First-principles data

Sc₈TiC₆ in #1, mid pair by DFT (PBEsol) → shortest distance between the two Ti atoms 5.253 Å
TiGa₆AlAs₈ in #1, dopants close together by r2SCAN meta-GGA → shortest distance between the two Ti atoms 3.680 Å
Zr₁₀Ti₂PdIn₃ in #25, well-separated dopants by r2SCAN meta-GGA → shortest distance between the two Ti atoms 6.758 Å